Computed values

r²SCAN with independent particles and HSE06's gap predicts that GaMg2BiS5 (space group P3m1) (gap: HSE06, wavelength: 500, thickness: 500) has an absorption coefficient at 500 nm of 1.03 per μm, a theoretical maximum solar cell efficiency for a film 500 nm thick of 13.7 % and an ion-clamped dielectric constant within the independent-particle approximation (IPA) of 6.76.